compound & space group & functional & result \\
\hline
Ba$_{7}$Sc$_{7}$F$_{34}$ & C2/m & HSE06 & computed least direct gap 0.65 eV \\
Tl$_{3}$YSe$_{3}$ & P2$_{1}$/m & r2SCAN+rVV10 & electrons per atom (filled shells, Tl 6s) 1.8; band centre from the valence band top (filled shells, Tl 6s) -4.68 eV; electrons per atom (filled shells, Tl 6p) 1.1; electrons per atom (filled shells, Y 4d) 1.8; electrons per atom (filled shells, Se 4p) 4.6; band centre from the valence band top (filled shells, Se 4p) -1.99 eV \\
Na2Cr2TiSe6 & C2/m & r²SCAN & effective density of valence states at 300 K 4e+19 per cm³; distance to the next valence band of its spin 0.00 eV; distance to the valence top of the other spin 0.08 eV \\
YS2 & P21/c & r²SCAN & gap slope with pressure -52.2 meV/GPa; computed gap slope with log volume 4.39 eV; computed least direct gap slope with log volume 3.32 eV; hydrostatic bulk modulus 84.1 GPa \\